Calculated properties

When NaPd6Au (Fm-3m) is calculated with DFT-r2SCAN, the formation enthalpy is -0.1 eV per atom.

As measured, La2Mo3O12 (C2/c) has a formation enthalpy of -4324 kJ/mol, or -2.636 eV/atom (monoclinic). We ran r²SCAN+U on La₂Mo₃O₁₂ (lanthanum molybdenum oxide) (C2/c, #15) and found that its formation enthalpy is -2.6 eV per atom.

We ran DFT-r2SCAN on the Ru-Cu-Al compound RuCuAl₂ (P4/mmm, #123) and found that its calculated density is 6.92 g/cc, its decomposition energy ΔEd (compound minus competing phases) is 21 meV/atom, its cohesive energy is 4.91 eV per atom and its electronic density of states at the Fermi level N(EF) is 0.30 per eV per atom.

We ran DFT-r2SCAN on YCuSi (yttrium copper silicide) (P6₃/mmc, #194) and found that its magnetization M is 0.0 Bohr magnetons per atom.

When Zn₂Rh₃O₈ (zinc rhodium oxide) (R3̄m, #166) is calculated with DFT-r2SCAN, the cell volume per atom is 11 Å³/atom.

When SnNb2SeS4 (P-1) is calculated with r²SCAN+rVV10, the calculated density is 4.89 g/cc, the decomposition energy ΔEd (compound minus competing phases) is 30 meV/atom, the cohesive energy is 5.03 eV per atom and the electronic density of states at the Fermi level N(EF) is 0.36 per eV per atom.

We ran DFT-r2SCAN on TaNiSb₂ (tantalum nickel antimonide) (Pnma, #62) and found that its cell volume per atom is 19 Å³/atom.

We ran DFT-r2SCAN on Pt3Ga2Si4 (I4/mmm) and found that its shear modulus is 33 GPa and its modulus of elasticity is 92 GPa.

When the Hf-Pt-Al compound HfPt₅Al (P4/mmm, #123) is calculated with DFT-r2SCAN, the formation enthalpy is -1.0 eV per atom.

We ran DFT-r2SCAN on NaScSe₂ (sodium scandium selenide) (R3̄m, #166) and found that its formation enthalpy is -1.8 eV per atom.

When the (11-22) surface of Ga23Si2As12P11 (P3m1) is calculated with DFT-r2SCAN, the E_surf is 0.9 J/m².

When the (203) surface of Sr2CuTeF3 (P4/nmm) is calculated with DFT-r2SCAN, the E_surf is 0.5 J/m².

When the (0001) surface of NaTaS2 (P63/mmc) is calculated with DFT-r2SCAN, the E_vac − E_VBM is 2.1 eV.

We ran r²SCAN+U on ScIrMo₂O₈ (scandium iridium molybdenum oxide) (C2/m, #12) and found that its largest site-resolved magnetic moment is 0.62 μB, its saturation magnetisation μ_0M_s is 0.00 T and its energy by which FM order is favored over the best competing order is -6 meV per magnetic atom.

When a (401)-oriented surface of Al₅Mo₇N₁₄ (aluminum molybdenum nitride) (Cmcm, #63) is calculated with DFT-r2SCAN, the E_surf is 2.8 J/m².

We ran DFT-r2SCAN on As1 Si1 Zr1 (P4/nmm, #129) and found that its theoretical energy band gap is 0.0 eV.

When a (111)-oriented surface of Ca-Pt-Sn compound CaPt₂Sn₃ (Pn3̄m, #224) (slab: large) is calculated with BEEF-vdW, on RPBE's structures, the BEEF-vdW oxygen adsorption energy E_ads is -0.28 eV, the BEEF-vdW-computed energy of adsorption for CO is -0.59 eV and the BEEF-vdW adsorption energy difference E_ads(O) − E_ads(CO) is 0.31 eV.

We ran DFT-r2SCAN on CuRhZrS4 (P4122) and found that its magnetization M is 0.0 Bohr magnetons per atom.

We ran r²SCAN+U on PtMoO₄ (platinum molybdenum oxide) (I4̄, #82) and found that its theoretical smallest direct band-gap energy Eg,dir is 1.82 eV.

We ran r²SCAN+rVV10 on KSc₂₁Te₃₂ (potassium scandium telluride) (P2/m, #10) and found that its magnetization M is 0.0 Bohr magnetons per atom.

When the (101) surface of Mg2PdTe2 (I-42d) is calculated with r²SCAN+rVV10, the E_surf is 0.7 J/m².

When BiMg₃Al₅Te₉ (bismuth magnesium aluminum telluride) (P1, #1) is calculated with r²SCAN+rVV10, the B0 is 32 GPa.

When SnTe (Fm-3m) is measured, the band gap is 0.3 eV (rock-salt, 0 K, direct). We ran DFT-HSE06 on rocksalt SnTe (Fm3̄m, #225) and found that its theoretical smallest direct band-gap energy Eg,dir is 0.17 eV.

When α-Li₅AlO₄ is calculated with DD-r²SCANH, the theoretical energy band gap is 8.9 eV.

We ran DFT-r2SCAN on Co₁₂Ni₉Te₄ (cobalt nickel telluride) (Pmm2, #25) (remark: the magnetic order is undecided) and found that its largest site-resolved magnetic moment is 2.07 μB, its saturation magnetisation μ_0M_s is 0.93 T, its unsigned degree of spin polarisation at EF is 37 % and its energy by which FM order is favored over the best competing order is 1 meV per magnetic atom.

When Ba11Sb4Te5 (Cc) is calculated with r²SCAN+rVV10, the formation enthalpy is -1.7 eV per atom.

We ran r²SCAN+rVV10 on Li2Ca2MgSn2Te6 (R3m) and found that its B0 is 42 GPa.

We ran DFT-r2SCAN on Hf3Si4AsTe (Pmmn) and found that its theoretical energy band gap is 0.0 eV.

When Zr₂CuSb₃ (zirconium copper antimonide) (P4̄m2, #115) is calculated with DFT-r2SCAN, the calculated density is 7.63 g/cc, the decomposition energy ΔEd (compound minus competing phases) is 65 meV/atom, the cohesive energy is 4.35 eV per atom and the electronic density of states at the Fermi level N(EF) is 0.45 per eV per atom.

We ran r²SCAN+rVV10 on Cl1 P1 Zn2 (I4̄2d, #122) and found that its B0 is 51 GPa.

When the Mn-Fe compound Mn₅Fe₂ (C2/c, #15) is calculated with DFT-r2SCAN, the formation enthalpy is 0.1 eV per atom.

When Al2 O12 Si3 Yb3 (Ia3̄d, #230) is calculated with DFT-r2SCAN, the shear modulus is 101 GPa and the modulus of elasticity is 252 GPa.